We ran DFT (LDA) on Bi3S3O2 (I4/mmm) and found that its calculated energy gap is 0.28 eV.